First-principles data

rearranged form of bare monoclinic HfO2(001), then modified (added HCl: 2.8 per nm²), recoil ejection of HfCl from the surface, kick along the outward normal to the group HfCl as a whole, which has 5 Hf-O bonds to the surface and whose Hf lies 2.05 Å below the highest atom, 1.06 nm² cell at 0 K, one trajectory after a recoil of 17.85 eV, the departing fragment being the kicked atoms with any ligands that hung on them, less any that have broken away
functional: r2SCAN molecular dynamics
retarding force on the leaving fragment at 122.8 fs: 3.08 eV/Å
retarding force on the leaving fragment at 157.3 fs: 1.76 eV/Å
retarding force on the leaving fragment at 196.3 fs: 0.38 eV/Å
retarding force on the leaving fragment at 236.8 fs: 2.29 eV/Å
retarding force on the leaving fragment at 282.94 fs: 0.34 eV/Å

α-cristobalite SiO2(101) with 4.9 F per nm², then modified (O replaced by 2 F: 0.6 per nm²), recoil ejection of Si from the surface, kick along the outward normal to the Si atom and not to its ligands, which has 2 Si-O and 2 Si-F bonds to the surface or its ligands and lies 1.00 Å below the highest atom, 1.63 nm² cell at 0 K, one trajectory after a recoil of 20.26 eV, the departing fragment being the kicked atoms with any ligands that hung on them, less any that have broken away
functional: r2SCAN molecular dynamics
retarding force on the leaving fragment at 11.41 fs: 5.03 eV/Å
retarding force on the leaving fragment at 25.78 fs: 2.18 eV/Å
retarding force on the leaving fragment at 42.79 fs: 1.47 eV/Å
retarding force on the leaving fragment at 61.05 fs: 0.83 eV/Å
retarding force on the leaving fragment at 80.34 fs: 0.21 eV/Å

a-InGaZnO4, initially bare, with O swapped for 2 F at 7.7 nm⁻², recoil ejection of ZnF from the surface, kick along the outward normal to the group ZnF as a whole with ligands that it shared with its neighbours, which has 1 Zn-O, 3 Zn-F and 1 F-Ga bonds to the surface and whose Zn lies 1.01 Å below the highest atom, 1.16 nm² cell at 0 K, one trajectory after a recoil of 7.113 eV, the departing fragment being the kicked atoms with any ligands that hung on them, less any that have broken away
functional: r2SCAN molecular dynamics
remark: may be off, as the trajectory didn't conserve energy well; a learned potential made the glass
retarding force on the leaving fragment at 147.83 fs: 0.60 eV/Å
retarding force on the leaving fragment at 188.89 fs: -0.03 eV/Å
retarding force on the leaving fragment at 227.89 fs: -0.44 eV/Å

Si0.5Ge0.5(100), with OH on each dimer's Si and H on its Ge, on alternate sides of the row, recoil ejection of GeH from the surface, kick along the outward normal to the group GeH as a whole, which has 2 Ge-Ge and 1 Ge-Si bonds to the surface and whose Ge lies 2.09 Å below the highest atom, 1.22 nm² cell at 0 K, one trajectory after a recoil of 8.068 eV, the departing fragment being the kicked atoms with any ligands that hung on them, less any that have broken away
functional: r2SCAN molecular dynamics
retarding force on the leaving fragment at 138.87 fs: -0.31 eV/Å
retarding force on the leaving fragment at 173.37 fs: 0.18 eV/Å